Simulation summary

According to DFT-LDA, AgNCO (P21/m) has a lowest optical phonon at the zone centre (negative if imaginary) of 31.17 cm⁻¹. According to GGA-PBEsol, CaCoS2O8 (C2/m) has a lowest optical phonon at the zone centre (negative if imaginary) of -31.55 cm⁻¹. According to GGA-PBEsol, CaSbNO2 (Ima2) has a lowest optical phonon at the zone centre (negative if imaginary) of -167.5 cm⁻¹. According to SevenNet-l3i5 (machine-learned potential), TiRhAl4 (Cmmm) has a lowest optical phonon at the zone centre (negative if imaginary) of 82.61 cm⁻¹. At the BLYP level, CdSc3O (Pm-3m) shows a lowest optical phonon at the zone centre (negative if imaginary) of 128.2 cm⁻¹. At the rVV10 level, C5N4 (R3c) (P = 1.5 GPa) shows a lowest optical phonon at the zone centre (negative if imaginary) of 71.12 cm⁻¹. According to GGA-PBEsol, Mg4P2O (I4/mmm) has a lowest optical phonon at the zone centre (negative if imaginary) of 123.6 cm⁻¹, a mean electronic relative permittivity of 8.452 and a long-wavelength refractive index (mean over directions) of 2.907. According to r2SCAN meta-GGA, CdInAsS (R3m) has a lowest optical phonon at the zone centre (negative if imaginary) of 42.79 cm⁻¹. According to HSE06 hybrid DFT, CaCuAsN (P4/nmm) has a lowest optical phonon at the zone centre (negative if imaginary) of 94.99 cm⁻¹. At the HSE06 hybrid DFT level, RhIn2 (Fm-3m) (at the lattice parameters of AuIn2) shows a lowest optical phonon at the zone centre (negative if imaginary) of 106.8 cm⁻¹. At the r2SCAN meta-GGA level, ZrPd2Au (I4/mmm) (P = 5 GPa) shows a lowest optical phonon at the zone centre (negative if imaginary) of 126.9 cm⁻¹. At the GGA-PBEsol level, BeNa2I3Br (Cm) shows a lowest optical phonon at the zone centre (negative if imaginary) of 31.05 cm⁻¹, a mean electronic relative permittivity of 3.335 and a long-wavelength refractive index (mean over directions) of 1.826. At the r2SCAN meta-GGA level, GaAl6As7 (I-4m2) shows a lowest optical phonon at the zone centre (negative if imaginary) of 56.20 cm⁻¹, a mean lattice thermal conductivity at 300 K of 50.48 W/(m K), a lattice thermal conductivity across the c axis at 300 K of 59.30 W/(m K) and a mean lattice thermal conductivity at 300 K with a single isotope of each element of 50.85 W/(m K). At the r2SCAN meta-GGA level, PbZn3Se2Te2 (Pm) shows a lowest optical phonon at the zone centre (negative if imaginary) of 33.11 cm⁻¹. At the GGA-PBEsol level, Co2Al2Si (P-3m1) (under uniaxial strain of -1% in the [0001] direction) shows a lowest optical phonon at the zone centre (negative if imaginary) of 232.1 cm⁻¹. According to GGA-PBEsol, ScZrCoZn (P4mm) (+1.5% shear strain between [001] and [100]) has a lowest optical phonon at the zone centre (negative if imaginary) of 124.4 cm⁻¹.